Computed values

Task: estimate the r2SCAN meta-GGA result for an O atom (bonded to 3 In and 1 Zn; 3.49 Å from the defect) at an O vacancy with one H 4.6 Å away (charge -1; as H on metal; the missing O was bonded to 3 In and 1 Zn; the metals nearest to the vacant site are In at 1.7 Å, In at 2.3 Å, In at 2.5 Å, In at 2.5 Å and Zn at 3.5 Å) in amorphous In-Zn oxide (In:Zn = 1:1) (remark: not checked against measurements; a learned potential made the glass; it may ionize in a larger cell; metals trap two of the electrons, and in HSE06 such forms are almost never as stable as charge +1; without the cell's charged background, about 0.2 eV higher per unit of positive charge; with the core hole its sign may differ).
Answer: initial-state oxygen 1s core-electron binding energy minus its mean value in the film without defects -0.11 eV and defect-induced initial-state shift in the O 1s binding energy of the same atom -0.18 eV

Q: What does r2SCAN meta-GGA give for an O atom (bonded to 1 In and 3 Ga; 2.62 Å from the defect) at an O vacancy holding two H (charge 0; as two H on metals; the missing O was bonded to 3 Ga; nearest metals Ga at 1.9 Å, Ga at 2.3 Å, Ga at 2.4 Å, Ga at 2.9 Å and Ga at 3.0 Å) in amorphous indium gallium oxide with an atomic In:Ga ratio of 1:2 (remark: not checked against measurements; a learned potential made the glass; with the core hole its sign may differ)?
A: The initial-state oxygen 1s core-electron binding energy minus its mean value in the film without defects is 0.59 eV and the defect-induced initial-state shift in the O 1s binding energy of the same atom is -0.17 eV.